Simulation summary

Ti3Co [Immm], [100], [001] shear strain component = +1.5% by CHGNet 0.3.0 (machine-learned potential) (remark: without LO-TO splitting) -> top zone-centre optical mode 198 cm⁻¹
TiHfSb [I4/mmm], lattice parameters set to TiTaSb values by GGA-PBEsol (remark: without LO-TO splitting) -> top zone-centre optical mode 264 cm⁻¹
V3S2Se4 [P-3m1] by r2SCAN+D3(BJ) (remark: without LO-TO splitting) -> top zone-centre optical mode 375 cm⁻¹
TaNbAg3 [Cmcm] by GGA-PBEsol (remark: without LO-TO splitting) -> top zone-centre optical mode 205 cm⁻¹
Cd3Al3Sb3SO2 [Cm] by GGA-PBEsol (remark: without LO-TO splitting) -> top zone-centre optical mode 665 cm⁻¹
YInSc2Ga2N6 [Cm], lattice parameters set to YInSc2Al2N6 values by r²SCAN (remark: without LO-TO splitting) -> top zone-centre optical mode 677 cm⁻¹
ScHf2Cu3 [P4/mmm] by HISS (remark: without LO-TO splitting) -> top zone-centre optical mode 221 cm⁻¹
LaAgTe [P4/nmm], +1.5% uniaxial strain along [100] by r²SCAN (remark: without LO-TO splitting) -> top zone-centre optical mode 138 cm⁻¹
CaZrH6 [Fm-3m] by PET-MAD-S 1.6 (machine-learned potential) (remark: without LO-TO splitting) -> top zone-centre optical mode 1801 cm⁻¹
c-Hf3N4 by HISS (remark: without LO-TO splitting) -> top zone-centre optical mode 736 cm⁻¹
CaCuB [P-6m2] by PET-OMat-S (machine-learned potential) (remark: without LO-TO splitting) -> top zone-centre optical mode 405 cm⁻¹
K2TlInBr4 [P2/m] by MACE-MPA-0 (machine-learned potential) (remark: without LO-TO splitting) -> top zone-centre optical mode 110 cm⁻¹